Q: What does r²SCAN give for an O atom (bonded to 3 In; 2.78 Å from the defect) at an O vacancy holding one H (charge -1; as H on metal; the missing O was bonded to 3 In and 1 Ga; nearest metals Ga at 1.9 Å, In at 2.6 Å, In at 2.7 Å, In at 3.1 Å and Ga at 3.2 Å) in low-density amorphous structure of InGaZnO4 at 5.53 grams per cubic centimetre (remark: not checked against measurements; a learned potential made the glass; metals trap two of the electrons, and in HSE06 such forms are almost never as stable as charge +1; includes a lasting rearrangement of the glass; without the cell's charged background, about 0.2 eV higher per unit of positive charge; with the core hole its sign may differ)?
A: The initial-state ΔBE(O 1s) vs. the O mean in the defect-free film is -0.18 eV and the O 1s binding energy shift without final-state effects, relative to the same atom in the absence of the defect is 0.07 eV.